Simulation summary

Calculations on the (100) surface of PNbS4 (I-4) (8.4 Å film) with DFT (r2SCAN) (remark: doubtful: the cells may differ in a second way, such as a distortion that only some of them made, so their differences needn't come from the stated change) yield an ionization energy of 6.26 eV.

Calculations on a (100)-oriented surface of Li3PS4 (I-42m, tetragonal) (5.5 Å thick) with PW91 yield an ionization energy of 5.45 eV.

Calculations on a (010)-oriented surface of HfO2 (Pca21, orthorhombic) (10.1 Å thick) with HSE06@PBE yield an ionization energy of 8.24 eV.

Calculations on a (110)-oriented surface of AlLiH4 (P-43m, cubic) (8.5 Å thick) with hybrid DFT (HSE06) yield an ionization energy of 7.45 eV.